Te3S (space group P3121), temperature: 300, doping: 19 by a relaxation time of 10 fs in r2SCAN with spin-orbit coupling → peak power factor with electrons at 300 K for 10 fs 6.7 μW/(cm K²), peak power factor with holes at 300 K for 10 fs 31.1 μW/(cm K²)